trigonal Hf2 Se1 Te5 Zr1 in P3m1, No. 156; DFT (LDA) (remark: doubtful: it includes the strain energy of another functional's geometry); ΔHf: -0.9 eV/atom
antiferrodistortive SrTiO3, Ce substitutional on Sr, 1 in 8; DFT-PBEsol; cell parameter a: 5.477 Å; unit-cell parameter c: 7.823 Å; average nearest-neighbor distance at the 12-coordinate dopant site: 2.691 Å; relative change in volume per atom: -0.194 %
monoclinic zirconium vanadium selenide Zr2VSe6 in C2/m, No. 12; HSE06+D3(BJ); V/N: 23 A^3/atom
tetragonal intermetallic La2Ir3PtSn4 in P-4m2, No. 115, neutral vacant Sn site (site 3 of 3), 30-atom cell, from the pure elements; DFT-HSE06 (remark: doubtful: it includes the strain energy of another functional's geometry); formation enthalpy: 2.9 eV
orthorhombic intermetallic TiTa in Cmmm, No. 65, (100) face, 9.3 Å film; DFT-r2SCAN; specific surface energy: 2.2 J/m2
zirconium titanium iodide ZrTiI4, neutral Ti-on-Zr antisite in a sheet, 36-atom cell; DFT-PBEsol; E_vac − E_VBM: 4.1 eV
hexagonal intermetallic Ti3Ir2Ga3 in P-62m, No. 189, neutral Ti-on-Ir antisite, 24-atom cell, from the pure elements; DFT-HSE06 (remark: doubtful: it includes the strain energy of another functional's geometry); formation enthalpy: 3.5 eV
monoclinic hafnium zirconium titanium nitride Hf2Zr3TiN6 in C2/m, No. 12; DFT-r2SCAN; N(E) within ~0.4 eV of EF: 0.363 states/eV per atom